First-principles data

## monoclinic hafnium(IV) oxide (space group P2₁/c, No. 14), C-Lu pair (C_O–Lu_Hf)
HSE06 results
remark: the host may rearrange around C_O–Lu_Hf(+5); C_O–Lu_Hf(+5) may not be converged
total spin moment for q = +5: 0 μ_B